First-principles data

Q: What does r2SCAN+rVV10//PBE0-D3(BJ) give for the gas-phase reaction Ru(acac)3 → Ru(CH3C(O)CHCO)(acac)2 + CH3 (acac: acetylacetonate) (remark: not checked against measurements)?
A: The enthalpy of reaction at 298 K is 233.5 kJ/mol.

Task: estimate the RPBE ΔSCF on r2SCAN+rVV10 geometries result for a B atom (in C2H6B; bonded to 2 C, and to 3 Ir of the surface) of reacted BMe3 (split into C2H6B (on Ir) and CH3 (on Ir)) on bare Ir(111) (coverage 0.98 per nm²) (remark: not checked against measurements; other products may be lower).
Answer: core-level B 1s binding-energy shift (relative to B bonded to 3 C in gaseous BMe3, after adding the adsorbate-free surface's work function) -2.07 eV

Task: estimate the r2SCAN on r2SCAN+rVV10 geometries result for a surface Ta atom (bonded to 5 N, and to O of the adsorbate; 0.3 Å below the adsorbate-free surface's top heavy atom; one of 2 alike) beside intact adsorbed MoO2Cl2 on bare, distorted (100) surface of cubic TaN (coverage 0.65 per nm²) (remark: the thin slab distorts; the surface is metastable, as it has a lower form).
Answer: Bader effective charge of tantalum in the ground state 2.11 e and net Bader charge of the core-ionized tantalum atom, core-hole charge included 1.71 e

Q: What does rev-vdW-DF2 give for a 3-atom Pd cluster on graphene (unreacted with the surface) (remark: the same calculation in r2SCAN+rVV10 missed its lab check)?
A: The energy of the heaped or upright form less the flat-lying form is 0.17 eV.

Task: estimate the hybrid DFT (HSE06) result for C_S substitutional impurity in free-standing monolayer SnS with a puckered honeycomb lattice (remark: a charge is only barely stable; such values missed their lab check).
Answer: charge-state transition level (−1/0) referenced to the VBM 1.51 eV, charge-state transition level (−1/0) under the CBM 0.73 eV and charge-state transition energy E(0/-1) on the absolute vacuum scale -3.71 eV

Task: estimate the LAK on r2SCAN geometries result for a Ga atom (bonded to 4 O at 1.85 to 1.88 Å) (the lower in coupling of 2 such) in Ga2O3 (amorphous) (defect-free, quenched sample 4) (remark: such values missed their lab check; a learned potential made the glass).
Answer: ⁷¹Ga quadrupole coupling constant (C_Q) 20.3 MHz

Task: estimate the r2SCAN+rVV10 with HSE06 band edges result for Co_{i} in 2H-tungsten diselenide (space group P63/mmc, no. 194) (remark: a lower state may be missing).
Answer: maximum stable charge state 1 e and lowest stable charge state q -1 e

Task: estimate the r2SCAN+rVV10 result for the reaction CH3* + H* → CH4(g) (recombinative desorption) at facing atoms of two dimer rows (Si-CH3 and Si-H) on Si(001) 2×1 surface without co-adsorbates (2.36 nm² cell) (remark: a bare dimer is flat rather than buckled in some state).
Answer: ZPE correction to the barrier -0.09 eV

Task: estimate the ωB97M-V//ωB97X-D3(BJ) result for the gas-phase ion-pair dissociation e⁻ + CFBrI → CBrI⁺ + F⁻ + e⁻ (remark: not checked against measurements).
Answer: 0 K thermochemical limit for the reaction 9.45 eV

Task: estimate the DFT (r2SCAN) result for an In atom (bonded to 6 O; 3.61 Å from the defect) at interstitial H (charge -1; as H on metal; nearest metals Ga at 1.6 Å, Zn at 2.5 Å, Zn at 2.8 Å, Ga at 3.1 Å and Ga at 3.2 Å) in amorphous InGaZnO4 (cooled at 270 K/ps) (remark: not checked against measurements; a learned potential made the glass; usually not the lowest form at this charge; without the cell's charged background, about 0.2 eV higher per unit of positive charge; with the core hole its sign may differ).
Answer: initial-state indium 1s core-electron binding energy minus its mean value in the film without defects 0.19 eV and In 1s binding energy shift in the initial-state approximation, relative to the same atom without the defect -0.09 eV

Q: What does r2SCAN+rVV10 give for SiCl4 adsorbed on a free monolayer of MoSe2 (coverage 0.66 per nm², intact)?
A: The smallest interatomic distance between non-bonded adsorbate Cl and surface Se atoms is 3.83 angstrom and the largest Si-Cl bond length change upon adsorption is 0.002 angstrom.

Q: What does ωB97X-D3(BJ) give for gaseous MoO(Si(OSiH3)3)F3?
A: The total dipole moment is 1.02 D.

Q: What does hybrid DFT (HSE06) give for an Al atom (bonded to 4 O at 1.69 to 1.85 Å; 1.8 Å into the amorphous Al2O3 from the interface) in a stack of Al2O3/InAs(001) stack (In-terminated substrate) (remark: one small model of the interface)?
A: The ground-state intrinsic atomic orbital (IAO) charge on the aluminum atom is 1.36 e.

Q: What does transition-state theory on RPBE with r2SCAN+rVV10's prefactor give for a single Mo adatom on Mo(110) with Ga in a quarter of its top layer (remark: not checked against measurements; the added element's arrangement is assumed; the prefactor is assumed, and may be tenfold off)?
A: The atomic exchange rate per path, adatom with surface atom, at 25 °C is 3.5e-06 s⁻¹, the atomic exchange rate per path, adatom with surface atom, at 100 °C is 0.014 s⁻¹, the atomic exchange rate per path, adatom with surface atom, at 250 °C is 170 s⁻¹ and the atomic exchange rate per path, adatom with surface atom, at 400 °C is 33000 s⁻¹.

Task: estimate the PBEsol on rescaled r2SCAN geometries (VASP) result for interstitial H atom at an intrinsic stacking fault (ISF) on (111) in cubic indium phosphide (space group F-43m, no. 216) (charge +1, relative to its lowest site in the bulk on the polar fault's lower-energy side) (remark: not checked against measurements; uncertain by about 0.005 eV from the potential step across the fault).
Answer: defect site energy at a distance of 1.9 Å from the central plane of the fault in the cation-face direction (coordination: 1 P) -0.044 eV

Task: estimate the HSE06-D3(BJ)//r2SCAN+rVV10 result for the reaction GeH2* → GeH* + H* (decomposition of an adsorbed fragment; the group's H moves to a surface Ge atom that is bonded to its site) bridging neighbouring atoms of two dimers in one row (Si and Si) on otherwise bare Si0.5Ge0.5(001)-2×1 surface, biaxially strained by −2.0% to match the in-plane lattice of Si (2.36 nm² cell) (remark: not checked against measurements; a state with two lone dangling bonds may have a lower, spin-polarized form; one random arrangement of the alloy; other bonds change too).
Answer: reaction energy, E(products) − E(reactants) -0.22 eV

Task: estimate the r2SCAN+rVV10 result for the reaction In* + 3 F* + 2 SiCl4(g) → In vacancy + InFCl2(g) + 2 SiFCl3(g) at a top In atom (originally bonded to 3 O and 3 F) on fluorinated (111) surface of cubic bixbyite In2O3, 3.4 F atoms/nm² (1.78 nm² cell) (remark: this method missed its lab check on which materials etch).
Answer: ΔE_rxn per atom removed (overall reaction) 4.30 eV

Q: What does RPBE ΔSCF on r2SCAN+rVV10 geometries give for a Cl atom (in Cl3Mo; bonded to Mo, and to Al of the surface; one of 3 alike) of the adsorbed product of the step MoCl4* → MoCl3* + Cl* (earlier: MoCl5 dissociates at its bond to Cl) on bare Al(111) slab (coverage 0.91 per nm²) (remark: not checked against measurements; the product may have lower forms)?
A: The Cl 2p3/2 BE shift (after adding the work function of the surface without adsorbates, reference: Cl attached to H in HCl vapor) is -4.67 eV.

Q: What does HSE06 ΔSCF on r2SCAN+rVV10 geometries give for an F atom (bonded to Hf; accepting an H bond from N; one of 2 alike) of intact adsorbed HfF4 on β-Si3N4(0001) (6.0 NH2/nm², 6.0 NH/nm²) (coverage 0.67 per nm²) (remark: not checked against measurements)?
A: The F 1s binding energy shift relative to F bonded to Hf in gas-phase HfF4 is -3.87 eV.

Q: What does r2SCAN+rVV10 give for a slab model of the antipolar orthorhombic Pbca HfO2 (211) surface (free-standing, 5 cation layers) (indexed on a 10.0 × 5.2 × 5.0 Å cell, at -3% biaxial strain, bare) (remark: not checked against measurements)?
A: The effective coordination number (ECoN) of cation layer 1, counted from the surface (average of the two surfaces) is 5.8, the effective coordination number (ECoN) of cation layer 2, counted from the surface (average of the two surfaces) is 6.8 and the effective coordination number (ECoN) of cation layer 3, counted from the surface (average of the two surfaces) is 6.8.

Task: estimate the ωB97X-D3(BJ) result for gaseous B(NHMe)3 (name: tris(methylamino)borane).
Answer: distance from central B to ligand N 1.432 angstrom and N–B–N angle 120 deg

Q: What does ωB97M-V//ωB97X-D3(BJ) give for the gas-phase dissociative electron attachment e⁻ + MoCl2(PMe3)2 → MoCl2(PMe3)⁻ + PMe3 (remark: not checked against measurements; a ground state's spin is unsure)?
A: The 0 K thermochemical limit for the reaction is 0.62 eV.

Task: estimate the ωB97M-V/SMD//B3LYP-D4 result for Ge(OSiH3)(SiH3)2-SiH3 + HF2⁻(aq) (Ge–Si cleavage, cluster model of SiGe under native oxide) (3 further explicit waters, etchant at 1 mol/L, associative path) (remark: this method missed its lab check).
Answer: G_rel of the reactant complex (RC) at 25 °C, with the infinitely separated reactants set to zero 29.4 kJ/mol, Gibbs activation energy ΔG‡ of TS1 measured from the separate reactants (2 H transfers with formation of the Ge-F bond, 25 °C) 37.5 kJ/mol, ΔGIM relative to the sum of the isolated reactants (adduct intermediate, T = 25 °C) 34.5 kJ/mol, Gibbs energy of the second transition state relative to the separated reactants (Ge-F forms, Ge-Si breaks and 2 H transfers, 25 °C) 145.5 kJ/mol and ΔG of the product complex vs. separated reactants (25 °C) -15.1 kJ/mol

Q: What does r2SCAN-D4/SMD//B3LYP-D4 give for the aqueous reaction HF + Y(OH)2(OYF2(H2O))(H2O) → YF3(H2O) + Y(OH)3(H2O) (undissociated molecules at 1 mol/L in pure water, no explicit solvent) (remark: checked against only a few measurements; the continuum hydrates HF too weakly)?
A: The ΔG_rxn at 25 °C is -32.6 kJ/mol.

Q: What does RPBE//rev-vdW-DF2 give for the dissociation Al(C2H5)(acac)* → Al(C2H5)* + acac* on the Al/Sc-terminated Al3Sc(111) surface (acac: acetylacetonate) (remark: the saddle has no imaginary mode on a rigid slab)?
A: The forward activation barrier from the adsorbed reactant is 0.57 eV.

Task: estimate the ωB97M-V/SMD//B3LYP-D4 result for the intermediate in the aqueous cleavage of the B-O bond of B(OH)F-OSi(OH)3 (a cluster model of borosilicate glass) by F⁻ (3 further explicit waters, etchant at 1 mol/L, associative path; at this point: adduct).
Answer: Wiberg bond order (WBO) of the boron–oxygen bond to the leaving group 0.81, IAO charge on the central B atom 0.99 e and net atomic charge of the leaving O from IAO population analysis -0.92 e

Task: estimate the RPBE//rev-vdW-DF2 result for the loss of one H atom from adsorbed CH3NC(CH3)NCH to the Ru(10-15) surface, leaving CH3NC(CH3)NC* and H*.
Answer: forward activation barrier from the adsorbed reactant 0.18 eV

Task: estimate the RPBE//rev-vdW-DF2 result for the reaction SiIN(CH3)2* → SiN(CH3)2* + I* on Si-terminated ZrSi2(021) (axes c < a < b) (remark: not checked against measurements).
Answer: reaction energy for separately adsorbed reactants and products -0.97 eV

Q: What does scalar-relativistic CCSD(T) give for the Sr–Nb pair (neutral atoms, isolated) (lowest electronic state found, classical scattering by the repulsive part of the potential, by centre-of-mass energy) (remark: not checked against measurements; less sure, as one determinant describes the pair poorly)?
A: The momentum-transport cross section for collisions at 100 eV is 4.94 Å², the momentum-transport cross section for collisions at 300 eV is 3.11 Å², the momentum-transport cross section for collisions at 1000 eV is 1.66 Å² and the momentum-transport cross section for collisions at 3000 eV is 0.858 Å².

Q: What does DFT (LDA) give for w-AlN with Be at 12.5% of the metal sites and charge-balancing vacancies at 4.17% of the N sites (stress-free, one quasi-random Al42Be6N46 cell, single domain) (remark: not checked against measurements)?
A: The stress-form piezoelectric constant (e33) is 1.58 C/m², the stress-form piezoelectric constant (e31) is -0.62 C/m², the stress-form piezoelectric constant (e15) is -0.32 C/m² and the effective piezoelectric stress coefficient e31,f of a clamped film is -1.13 C/m².

Task: estimate the r2SCAN+rVV10 result for the reaction Ru(EtCp)2 → C14H17Ru* + H* (by C-H scission, and then H2O leaves to the gas; Ru(EtCp)2 = bis(ethylcyclopentadienyl)ruthenium) at a full inhibitor layer of acetylacetone (enol) (bound by Hacac + OH* → C5H7O2* + H2O; 2.8 per nm²), less one molecule per cell, on Cu2O(100) with 5.6 bridging OH/nm² (model of native copper oxide) (1.43 nm² cell) (remark: not checked against measurements).
Answer: transition-state energy relative to the separated reactants 0.65 eV, activation energy Ea referenced to the adsorbed state 1.57 eV, inhibitor-induced shift in transition-state energy (inhibited minus uninhibited surface, each at its best site) 0.13 eV, reaction energy from the separated reactants to the adsorbed products -0.51 eV and net reaction energy with reactants and products at infinite separation -0.14 eV

Task: estimate the optB88-vdW on rev-vdW-DF2 geometries result for an ordered monolayer of the thiol C10H5F17S (R-SH → RS* + H*, R = 1H,1H,2H,2H-perfluorodecyl, H* on a surface anion) on clean (001) surface of monoclinic WO3 (remark: this kind of calculation missed its lab check; at one density or more, protons moved, so the layer isn't quite the equation's product).
Answer: more stable of the coverages 1.84 and 3.69 by energy per molecule 3.69 molecules/nm²